CsAs3O6 (space group P-3m1) by r2SCAN+rVV10 => magnetic moment 0.00 μB per atom
NaAuS (space group Cmcm) by r2SCAN+rVV10 => magnetic moment 0.00 μB per atom
IrVO4 (space group Pnc2) by r2SCAN+rVV10 => magnetic moment 0.00 μB per atom
Mn4WN5 (space group P6_3/mmc) by DFT-r2SCAN => magnetic moment 0.00 μB per atom
CsZn4As3 (space group P4/mmm) by DFT-HSE06 => magnetic moment 0.00 μB per atom
TlHg3O2F3 (space group C2/c) by r2SCAN+rVV10 => magnetic moment 0.00 μB per atom
cubic double perovskite Cs2AgFeBr6 by r2SCAN+U => magnetic moment 0.00 μB per atom
Hg3AsS4Cl (space group P63mc) by r2SCAN+D4 => magnetic moment 0.00 μB per atom
Rb4KMnS4 (space group C2/c) by DFT-PBE => magnetic moment 0.00 μB per atom
Er2Rh3Si (space group R-3m) by DFT-r2SCAN (remark: 4f moments left out) => magnetic moment 0.00 μB per atom
BaSrMn4N4 (space group P4/mmm) by DFT-r2SCAN => magnetic moment 0.00 μB per atom
Cs2Li2(O2)(OH)2 (space group Immm) by DFT-r2SCAN => magnetic moment 0.00 μB per atom
CsTmMo2O8 (space group Pccm) by DFT-r2SCAN (remark: 4f moments left out) => magnetic moment 0.00 μB per atom
half-Heusler ErNiSb (space group F-43m) by r2SCAN+rVV10 (remark: 4f moments left out) => magnetic moment 0.00 μB per atom
layered perovskite K2MgF4 by DFT-r2SCAN => magnetic moment 0.00 μB per atom
TaW3Ni (space group P4/nmm) by DFT-PBE => magnetic moment 0.00 μB per atom
Tl3CoF6 (space group C2/m) by r2SCAN+U => magnetic moment 0.00 μB per atom
EuIr2Si2 (space group I4/mmm) by DFT-PBE => magnetic moment 1.36 μB per atom
GdHfTeI5 (space group P1) by DFT-r2SCAN => magnetic moment 0.88 μB per atom
BeSiO3 (space group Cmce) by DFT-r2SCAN => magnetic moment 0.00 μB per atom
Li2BaTe2 (space group P-3m1) by DFT-PBE => magnetic moment 0.00 μB per atom
CsPtTl (space group Pnma) by DFT-PBE => magnetic moment 0.00 μB per atom
Fe2MnGa (space group Fm-3m) by DFT-PBE => magnetic moment 0.00 μB per atom
Li2CoS2 (space group P4_2/nmc) by r2SCAN+rVV10 => magnetic moment 0.00 μB per atom